Crystal	Symmetry	Theory	Result
scheelite-type potassium perruthenate	-	r²SCAN	mean net atomic charge of K from Bader analysis 0.90 e; mean net atomic charge of Ru from Bader analysis 2.29 e; mean net atomic charge of O from Bader analysis -0.80 e
Ba2CuSi2O7	P-421m	r²SCAN	mean net atomic charge of Ba from Bader analysis 1.65 e; mean net atomic charge of Cu from Bader analysis 1.22 e; mean net atomic charge of Si from Bader analysis 3.30 e; mean net atomic charge of O from Bader analysis -1.59 e